Calculated properties

- NaCu4S3O in P3m1, No. 156: PBE E_f -0.39 eV atom⁻¹
- ordered YSc1.5Al1.5N4 in Pmm2, No. 25: PBEsol (remark: doubtful: it includes the strain energy of another functional's geometry) E_f -1.56 eV atom⁻¹
- NiIrSi2 in Pmn21, No. 31: vdW-DF-cx (remark: doubtful: it includes the strain energy of another functional's geometry) E_f -0.64 eV atom⁻¹
- TaNbP2 in C2: PET-OMat-S (machine-learned potential) E_f -0.95 eV atom⁻¹